Calculated properties

harmonic transition-state theory on RPBE//rev-vdW-DF2 run on reaction Al(acac)(CH3)* → Al(acac)* + CH3* on Co(0001), acac: acetylacetonate finished: log10 k_fwd (s⁻¹) at 200 °C = 1.8, log10 k_fwd (s⁻¹) at 300 °C = 3.7, log10 k_fwd (s⁻¹) at 400 °C = 5.0, log10 of the backward rate constant in site⁻¹ s⁻¹ at 300 °C and unit coverages = -4.2
harmonic transition-state theory on rev-vdW-DF2 run on Al(CH₃CH(CH₂)CH₃)2F* → Al(CH₃CH(CH₂)CH₃)F* + CH₃CH(CH₂)CH₃* on the Al-terminated Al₃Ti(110) surface (remark: this method missed its lab check on barriers) finished: log10 k_fwd (s⁻¹) at 200 °C = 9.5, log10 k_fwd (s⁻¹) at 300 °C = 10.0, log10 k_fwd (s⁻¹) at 400 °C = 10.3, log10 of the backward rate constant in site⁻¹ s⁻¹ at 300 °C and unit coverages = 8.5, base-10 logarithm of the reactive sticking coefficient at 300 °C = 0.0
harmonic transition-state theory on RPBE//rev-vdW-DF2 run on CHNH* → CH* + NH* on Si-terminated Mo₅Si₃(110) finished: log10 k_fwd (s⁻¹) at 200 °C = 2.8, log10 k_fwd (s⁻¹) at 300 °C = 4.7, log10 k_fwd (s⁻¹) at 400 °C = 6.0, log10 of the backward rate constant in site⁻¹ s⁻¹ at 300 °C and unit coverages = -3.1
harmonic transition-state theory on RPBE//rev-vdW-DF2 run on elementary step CH₃NC(CH₂)NCH₃* + O* → CH₃NC(CH₂)NCH₂* + OH* on Ru(101̄1) finished: log₁₀(k1/s⁻¹), forward step, per site with θ = 1 for each adsorbed reactant, T = 200 °C = -0.4, log₁₀(k1/s⁻¹), forward step, per site with θ = 1 for each adsorbed reactant, T = 300 °C = 1.9, log₁₀(k1/s⁻¹), forward step, per site with θ = 1 for each adsorbed reactant, T = 400 °C = 3.5, log10 of the backward rate constant in site⁻¹ s⁻¹ at 300 °C and unit coverages = 5.8
harmonic transition-state theory on r2SCAN+rVV10//rev-vdW-DF2 run on elementary step AlH₃I* → AlH₃* + I* on the Al-terminated (110) surface of γ-TiAl (remark: the same calculation in rev-vdW-DF2 missed its lab check on barriers; a bond is so stretched that an adsorbate may be little more than its pieces; the slab's lower magnetic state isn't used) finished: log10 k_fwd (s⁻¹) at 200 °C = 6.2, log10 k_fwd (s⁻¹) at 300 °C = 7.4, log10 k_fwd (s⁻¹) at 400 °C = 8.2
harmonic transition-state theory on optB88-vdW//rev-vdW-DF2 run on the reaction SiHF3* → SiF3* + H* on Co/Si-terminated CoSi(100) (remark: the same calculation in rev-vdW-DF2 missed its lab check on barriers) finished: log10 k_fwd (s⁻¹) at 200 °C = 11.5, log10 k_fwd (s⁻¹) at 300 °C = 11.8, log10 k_fwd (s⁻¹) at 400 °C = 12.1, log10 of the backward rate constant in site⁻¹ s⁻¹ at 300 °C and unit coverages = 10.9, base-10 logarithm of the reactive sticking coefficient at 300 °C = 0.0
harmonic transition-state theory on RPBE//rev-vdW-DF2 run on decomposition SiCl₃N(CH₃)₂* → SiCl₂N(CH₃)₂* + Cl* over Ni-terminated δ-Ni₂Si(100), indexed with b < a < c finished: log10 k_fwd (s⁻¹) at 200 °C = 7.9, log10 k_fwd (s⁻¹) at 300 °C = 8.6, log10 k_fwd (s⁻¹) at 400 °C = 9.2, log10 of the backward rate constant in site⁻¹ s⁻¹ at 300 °C and unit coverages = -0.3, base-10 logarithm of the reactive sticking coefficient at 300 °C = -11.1
harmonic transition-state theory on r2SCAN+rVV10//rev-vdW-DF2 run on elementary step CH₂CH* → CH₂* + CH* on Al₃Sc(111) with mixed Al/Sc termination (remark: the same calculation in rev-vdW-DF2 missed its lab check on barriers) finished: log10 k_fwd (s⁻¹) at 200 °C = 3.5, log10 k_fwd (s⁻¹) at 300 °C = 5.2, log10 k_fwd (s⁻¹) at 400 °C = 6.4, log10 of the backward rate constant in site⁻¹ s⁻¹ at 300 °C and unit coverages = 0.5
harmonic transition-state theory on r2SCAN+rVV10//rev-vdW-DF2 run on splitting of chemisorbed CH₃CCHC(CH₃)O into adsorbed CH₃CCHCCH₃ and an oxygen adatom on Al-terminated θ-CuAl₂(001) (remark: the same calculation in rev-vdW-DF2 missed its lab check on barriers) finished: log10 k_fwd (s⁻¹) at 200 °C = 9.7, log10 k_fwd (s⁻¹) at 300 °C = 10.3, log10 k_fwd (s⁻¹) at 400 °C = 10.8, log10 of the backward rate constant in site⁻¹ s⁻¹ at 300 °C and unit coverages = -1.5
harmonic transition-state theory on RPBE//rev-vdW-DF2 run on surface reaction CF₃C(O)O_ads → CF₃_ads + CO₂_ads over Ir(211) finished: log10 k_fwd (s⁻¹) at 200 °C = -10.8, log10 k_fwd (s⁻¹) at 300 °C = -6.6, log10 k_fwd (s⁻¹) at 400 °C = -3.6, log10 of the backward rate constant in site⁻¹ s⁻¹ at 300 °C and unit coverages = -7.6
harmonic transition-state theory on rev-vdW-DF2 run on Al(Me-amd)Cl₂* → Al(Me-amd)Cl* + Cl* on the Al/Ni-terminated NiAl(110) surface, Me-amd: N,N'-dimethylacetamidinate (remark: this method missed its lab check on barriers; the saddle has no imaginary mode on a rigid slab; close to its periodic image, so may depend on the cell's size; DFT didn't follow the whole path) finished: log10 k_fwd (s⁻¹) at 200 °C = 11.2, log10 k_fwd (s⁻¹) at 300 °C = 11.8, log10 k_fwd (s⁻¹) at 400 °C = 12.1, log10 of the backward rate constant in site⁻¹ s⁻¹ at 300 °C and unit coverages = 13.1, base-10 logarithm of the reactive sticking coefficient at 300 °C = 0.0
harmonic transition-state theory on RPBE//rev-vdW-DF2 run on the reaction SiHF2* → SiF2* + H* on Rh(211) (remark: the saddle is mainly another motion than the bond's breaking) finished: log10 k_fwd (s⁻¹) at 200 °C = 12.1, log10 k_fwd (s⁻¹) at 300 °C = 12.1, log10 k_fwd (s⁻¹) at 400 °C = 12.1, log10 of the backward rate constant in site⁻¹ s⁻¹ at 300 °C and unit coverages = 2.3